First-principles data

Q: What does DFT-r2SCAN give for Ta8Fe (I4/mmm)?
A: The logarithmic derivative of the magnetic moment with respect to volume is 3.80 and the B is 191 GPa.